Calculated properties

PBEsol+D3 gives triclinic GaAlSTeSe (P1, no. 1) an energy of mixing from GaAlSSe2 and GaAlSTe2 in the Cc structure of 8.166 meV/atom.